Computed values

According to LAK on r2SCAN geometries, an O atom (bonded to 1 In, 1 Ga and 2 Zn; to 1 In, 1 Ga and 1 Zn without the defect; 3.66 Å from the defect) at interstitial H (charge -1; as a hydroxyl; nearest metals Zn at 2.5 Å, Zn at 2.5 Å, Zn at 3.2 Å, Ga at 3.6 Å and In at 3.6 Å) in reduced-density amorphous InGaZnO4 (ρ = 4.75 g cm⁻³) (remark: such values missed their lab check; a learned potential made the glass; metals trap two of the electrons, and in HSE06 such forms are almost never as stable as charge +1; the sign means little, as η is near 1) has a ¹⁷O NMR quadrupolar coupling parameter C_Q of -3.84 MHz.